Simulation summary

- Ba2CdNpS5 [Cmc21]: r²SCAN+rVV10 electron density of states mass 7.9 m_e, effective density of conduction states at 300 K 5.5e+20 per cm³, distance to the next conduction band of its spin 0.00 eV, distance to the conduction bottom of the other spin 0.79 eV, hole mass 3.1 m_e, hole density of states mass 2.6 m_e